First-principles data

tetragonal Li2PtH4 [I4/mmm] | GGA-PBE | conduction-band effective mass 0.37 m₀
zircon-type scandium(III) phosphate, +0.75% uniaxial strain along [110] | r2SCAN meta-GGA (remark: doubtful) | conduction-band effective mass 2.65 m₀
orthorhombic boron orthophosphate (BPO4) [I222] | DFT-LDA | conduction-band effective mass 0.65 m₀
orthorhombic LaZrNO2 [Pmma] | revPBE | conduction-band effective mass 0.53 m₀
tetragonal HfSnC2O8 [I-4m2], at 1.5 GPa | PW91 (remark: doubtful) | conduction-band effective mass 0.87 m₀
cubic scandium orthoaluminate (ScAlO3) [Pm-3m] | GGA-PBE | conduction-band effective mass 0.61 m₀
trigonal ordered WS1.5Te0.5 [P3m1], +1% uniaxial strain along [1-100] | rev-vdW-DF2 | conduction-band effective mass 0.44 m₀
orthorhombic Y2Sc2InGa2N7 [Imm2], +2% biaxial strain in the (010) plane, other dimensions held | GGA-PBEsol | conduction-band effective mass 0.36 m₀